Calculated properties

At the DFT-r2SCAN level, the Ga4NiRu2La (10-10) surface (R-3m) (4.8 Å slab) shows a DOS near E_F (about ±0.2 eV) of 0.729 states/eV per atom.